Simulation summary

Within r2SCAN ΔSCF on r2SCAN+rVV10 geometries, an N atom (in C7H12HfNO; bonded to 2 C and Hf, and to La of the surface) of the adsorbed product of the step O-Hf(C5H5)(NMe2)2* + H2O → O-Hf(C5H5)(NMe2)(OH)* + HNMe2 (earlier: HfCp(NMe2)3 binds at O-H and loses NMe2 as HNMe2) on (0001) face of hexagonal-phase La₂O₃ after hydroxylation, with OH at an areal density of 10.0 nm⁻² (coverage 0.83 × 10¹⁴ cm⁻²) (remark: not checked against measurements; one of several forms of this termination; the surface is metastable, as it has a lower form; the product may have lower forms) is found to have a ΔBE_initial(N 1s) vs. N bonded to 2 C and Hf in gas-phase HfCp(NMe2)3, 3-atom mean of -0.75 eV.